Calculated properties

Formula, Symmetry, System, Functional, Remark, E_form [eV atom⁻¹]
gallium(III) sulfide, No. 36, "2D sheet, layer count 1", mBEEF, doubtful: it includes the strain energy of another functional's geometry, -0.65